First-principles data

Crystal	Space group	Functional	Result
C11H19NO8	P21	r2SCAN+rVV10	energy of formation -0.50 eV/atom
TiLa2Na3S6	C2/m	HSE06	sizes of the largest moments within atomic spheres (Ti) 0.83 μB
RbSb2Cl7	P-1	r2SCAN+rVV10 shifted to the HSE06 gap	refractive index at long wavelengths 1.96; electronic permittivity 3.84; refractive index at 589 nm 2.03; birefringence at long wavelengths 0.066; birefringence at 589 nm 0.079; Abbe number 19
MnCd2NaBr8	P2/m	HSE06	sizes of the largest moments within atomic spheres (Mn) 4.00 μB